Calculated properties

Task: estimate the DFT (r2SCAN) result for Ru-99 Moessbauer spectrometry of hexagonal ScRuAs (space group P-62m).
Answer: isomer shift (IS) at the Ru site relative to Ru metal -0.52 mm/s, Ru Mössbauer quadrupole coupling constant e²qQ -0.11 mm/s, ruthenium electric field gradient (Vzz) -1.47 ×10²¹ V/m² and Ru quadrupolar asymmetry parameter ηQ 0.71

Task: estimate the DFT (r2SCAN) result for tetragonal Zr2CuGa2 (space group P4/mbm).
Answer: 4p orbital population per Ga atom (occupied states) 2.5 and DOS-weighted average of E − EF over occupied Ga 4p states -2.84 eV

Q: What does DFT (r2SCAN) give for tetragonal Ca5Sn2Sb (space group I4/mcm)?
A: The net magnetization is 0.00 μB per atom.

Q: What does DFT (r2SCAN) give for monoclinic Ca3(SeO3)2Cl2 (space group C2)?
A: The mean atoms-in-molecules (AIM) charge on Ca is 1.65 e, the mean atoms-in-molecules (AIM) charge on Se is 2.06 e, the mean atoms-in-molecules (AIM) charge on Cl is -0.82 e and the mean atoms-in-molecules (AIM) charge on O is -1.24 e.

Task: estimate the r²SCAN+rVV10 result for cubic Yb3SbBr3 (space group Pm-3m).
Answer: real permittivity ε′ at 633 nm 6.0 and imaginary relative permittivity (2nk) at 633 nm 2.0

Q: What does r²SCAN+U shifted to the HSE06 gap give for LiIn2CrCl6 (space group Fm-3m)?
A: The long-wavelength refractive index is 2.07, the electronic contribution to the dielectric constant is 4.27, the refractive index n (λ = 589 nm) is 2.15, the direct-transition absorption onset at α = 1 × 10⁴ cm⁻¹ is 3.87 eV, the theoretical onset energy in excess of the band gap Eg is 1.29 eV and the direct-transition absorption onset at α = 10 × 10⁴ cm⁻¹ is 4.17 eV.

Task: estimate the DFT (r2SCAN) result for tetragonal FeCo2Al4 (space group I4/mmm).
Answer: volume-normalised absorption cross-section of a small spherical particle in water over 400–700 nm 22 μm²/μm³ and volume-normalised absorption cross-section of a small spherical particle in water over 700–1350 nm 4.4 μm²/μm³

Q: What does DFT (r2SCAN) give for monoclinic Ba5Ge2N6 (space group C2/c)?
A: The 5p orbital population per Ba atom (occupied states) is 5.9, the occupied Ba 5p band centre relative to the VBM is -12.17 eV, the 4s orbital population per Ge atom (occupied states) is 1.0, the occupied Ge 4s band centre relative to the VBM is -9.75 eV, the 4p orbital population per Ge atom (occupied states) is 1.4 and the occupied Ge 4p band centre relative to the VBM is -3.24 eV.